DFT results

low-density a-InGaZnO4 model with ρ = 5.53 g·cm⁻³, O atom (bonded to 2 In and 2 Zn at 2.04 to 2.21 Å), quenched, defect-free, sample ID 2 / r2SCAN meta-GGA (remark: such values missed their lab check; a learned potential made the glass) / ¹⁷O quadrupole coupling C_Q (eQV_zz/h) 0.91 MHz / asymmetry parameter of the nuclear quadrupole interaction 0.58